Simulation summary

Q: What does PET-OMat-S+D3(BJ) (machine-learned potential) give for the (001) face of stranskiite (CuZn2As2O8) (18.8 Å thick film)?
A: The γ_surf is 0.46 J/m².

Task: estimate the rigid-ion Morse (force field) result for the (010) surface of Ca3MnO4 in C2/m (5.0 Å film).
Answer: γ_surf 1.50 J/m²

Task: estimate the r2SCAN+rVV10 result for the (110) face of cubic Li2AgSn in #216 (4.7 Å thick film) (remark: doubtful: it includes the strain energy of another functional's geometry).
Answer: γ_surf 0.80 J/m²

Task: estimate the GGA-PBEsol result for the (001) surface of TiB in Pnma (4.5 Å film).
Answer: γ_surf 3.31 J/m²

Task: estimate the LDA result for the (010) face of orthorhombic TiCoNi2Si2 in #26 (20.5 Å thick film).
Answer: γ_surf 2.65 J/m²

Task: estimate the GGA-PBE result for the (010) face of marcasite-type nickel diantimonide (9.6 Å thick film).
Answer: γ_surf 0.72 J/m²

Q: What does LDA give for the (001) surface of Ni3Bi4 in C2/m (5.5 Å film) (remark: doubtful: it includes the strain energy of another functional's geometry)?
A: The γ_surf is 0.52 J/m².

Q: What does PET-OMAD-S (machine-learned potential) give for the (010) face of monoclinic FeSbS in #14 (11.7 Å thick film)?
A: The γ_surf is 1.02 J/m².

Task: estimate the GGA-PBE result for the (110) face of tetragonal Au2CuSn in #99 (10.1 Å thick film) (remark: doubtful: it includes the strain energy of another functional's geometry).
Answer: γ_surf 0.62 J/m²

Q: What does SevenNet-0 (machine-learned potential) give for the (001) face of rock-salt scandium monosulfide (7.7 Å thick film)?
A: The γ_surf is 0.48 J/m².

Q: What does PET-OMat-S (machine-learned potential) give for the (100) surface of TaWMo in Fmm2 (4.8 Å film)?
A: The γ_surf is 3.25 J/m².

Task: estimate the r²SCAN result for the (110) face of orthorhombic PdNiGeSi in #25 (7.1 Å thick film) (remark: doubtful: it includes the strain energy of another functional's geometry).
Answer: γ_surf 0.80 J/m²